Simulation summary

Task: estimate the WC result for the hafnium zirconium molybdenum nitride Hf6ZrMoN4 [Imm2, #44] (remark: doubtful: it includes the strain energy of another functional's geometry).
Answer: energy of mixing from Hf3ZrN2 and Hf3MoN2 in the Amm2 structure 5.524 meV/atom

Q: What does PBEsol give for the (010) facet of ordered MnP0.5As0.5 [Pmc21, #26] (5.9 Å thick film)?
A: The mean distance to the nearest neighbour is 2.249 Å, the distance between the film's outermost nuclei is 4.758 Å and the shortest distance between two atoms is 2.170 Å.

Task: estimate the rSCAN result for the (11-20) facet of WC-type molybdenum monocarbide (10.2 Å thick film) (remark: doubtful: it includes the strain energy of another functional's geometry).
Answer: surface energy 3.5 J/m2

Q: What does LDA give for silicon incorporated on the phosphorus sublattice (SiP) in Cd2PI [R3m, #160] (substitution level 1/7) (remark: doubtful)?
A: The net spin moment of the cell is 0.000 μB and the largest spin moment on one atom is 0.000 μB.

Q: What does PBE give for a neutral C-on-Si antisite in MoSiC2 [P63mc] (32-atom cell, from the pure elements)?
A: The defect formation energy is 3.4 eV.

Q: What does PBEsol give for gold incorporated on the nickel sublattice (AuNi) in rutile-type nickel(II) fluoride (substitution level 1/8) (remark: not the ground state)?
A: The net spin moment of the cell is 13 μB and the largest spin moment on one atom is 1.694 μB.

Q: What does PBEsol give for ordered LiTa0.5Nb0.5O3 [R3, #146] (remark: doubtful: it includes the strain energy of another functional's geometry)?
A: The energy of formation is -2.7 eV/atom.

Q: What does PET-MAD-S 1.6 (machine-learned potential) give for RbLi2Au3 intermetallic [P-3m1, #164] (remark: doubtful: the cell and its end members may not have kept one structure)?
A: The energy of mixing from RbAu and LiAu in the Pm-3m structure is 71.89 meV/atom.

Q: What does r2SCAN give for rock salt cesium bromide [Fm-3m, #225] (remark: doubtful: it includes the strain energy of another functional's geometry)?
A: The energy of formation is -2.1 eV/atom.
In experiments on CsBr (cubic, Pm-3m), the formation enthalpy is -405.4 kJ/mol (298 K).

Task: estimate the r2SCAN result for MgZn4S2O3 [Cm, #8].
Answer: density 4.535 g/cm³, mean distance to the nearest neighbour 2.050 Å, lattice constant a 17.98 Å, lattice constant b 3.487 Å, lattice constant c 4.823 Å and β of the conventional cell 105.5 °

Task: estimate the PBEsol result for B32 sodium thallide.
Answer: lattice constant a 7.480 Å
As measured, it has a = 7.47 Å (NaTl type).

Task: estimate the HSEsol result for the (11-20) surface of In3PAs2 [P3m1] (6.4 Å film).
Answer: electron affinity 4.5 eV

Task: estimate the r2SCAN result for ordered Sc0.5In0.5N [C2/m, #12].
Answer: energy of formation -1.0 eV/atom

Q: What does PBE+D3(BJ) give for indium incorporated on the cadmium sublattice (InCd) (7-fold site) in α-cadmium orthotellurate (16.7% In-doped)?
A: The calculated widest gap near the Fermi level is 0.705 eV and the calculated gap between filled and empty levels is 0.000 eV.

Task: estimate the PBEsol result for the (10-10) surface of hexagonal-diamond Ge [P63/mmc] (10.4 Å film, hydrogen-capped).
Answer: calculated band gap 0.7 eV

Q: What does PBE+D3 give for a 2D sheet of ordered GaSe0.5S0.5 [P-3m1, #164] (1L) (remark: doubtful)?
A: The ionization energy is 6.2 eV.

Task: estimate the MACE-MPA-0+D3(BJ) (machine-learned potential) result for SnSiGe2O8 [P-1].
Answer: bulk modulus 257 GPa

Q: What does PBEsol give for indium incorporated on the silicon sublattice (InSi) in magnesium orthosilicate [Fd-3m, #227] (substitution level 1/4) (remark: doubtful)?
A: The substitution energy is 6.4 eV.

Q: What does r2SCAN+rVV10 give for the (100) facet of ordered Hf0.5Ti0.5O2 [C2, #5] (9.7 Å thick film)?
A: The ionization energy is 8.0 eV.

Task: estimate the LDA result for ordered Si0.5Ge0.25Sn0.25 [P-6m2, #187] (remark: doubtful).
Answer: density of states within about 0.4 eV of the Fermi level 0.117 states/eV per atom

Q: What does PBE+D3(BJ) give for BiInSb4Te9 [Cm, #8]?
A: The volume is 32 Å³/atom.

Task: estimate the r2SCAN+D3(BJ) result for a sheet of AlIn3Se4 [P1] (1 layer).
Answer: mean distance to the nearest neighbour 2.534 Å, height between the outermost atoms 3.393 Å, lattice constant a 5.745 Å and lattice constant b 7.914 Å

Task: estimate the PBE result for the (10-11) facet of iridium ditelluride [P-3m1, #164] (8.6 Å thick film).
Answer: mean distance to the nearest neighbour 2.616 Å, distance between the film's outermost nuclei 6.292 Å and shortest distance between two atoms 2.568 Å

Task: estimate the PBEsol result for Ga substituting for Zn (site 2 of 2) in CdZn3S2Te2 [Cmm2] (under -2% of biaxial strain in the (010) plane ({100} on the underlying tetragonal axes), 8.33% Ga).
Answer: lattice constant a 8.053 Å, lattice constant b 8.475 Å, lattice constant c 5.683 Å and change in volume per atom 0.312 %

Task: estimate the PBEsol result for the (10-10) surface of Zr2NbC2N [P-3m1] (11.2 Å film).
Answer: density of states within about 0.2 eV of the Fermi level 0.374 states/eV per atom

Q: What does PBE0 give for chalcopyrite ZnSiP2 [I-42d]?
A: The calculated band gap is 2.6 eV.
Measurements on ZnSiP2 (I-42d) find a band gap of 2.15 eV (chalcopyrite, single crystal, 77 K, pseudodirect, lowest of three valence bands, polarized optical absorption).

Task: estimate the LDA result for the (010) facet of bismuth selenoiodide [Pnma, #62] (8.4 Å thick film).
Answer: ionization energy 6.0 eV
In experiments on BiSeI (Pnma), the ionisation energy is 6.3 eV (approximate; BiOI contamination observed on sample surface).

Q: What does MACE-MPA-0 (machine-learned potential) give for ordered Al0.25In0.75N [P-43m, #215]?
A: The volume is 15 Å³/atom.

Task: estimate the PBEsol result for bismuth incorporated on the copper sublattice (BiCu) in a sheet of copper(II) oxide (12.5% Bi-doped) (remark: doubtful).
Answer: work function 4.9 eV

Task: estimate the PBEsol result for GdCo4Ni intermetallic [Cmmm, #65].
Answer: net moment 2.1 μB/atom

Task: estimate the PBEsol result for TiNbCN [P3m1, #156].
Answer: volume 10 Å³/atom

Q: What does AM05 give for PdPtSTe [Pmm2] (remark: doubtful)?
A: The density of states within about 0.4 eV of the Fermi level is 0.208 states/eV per atom.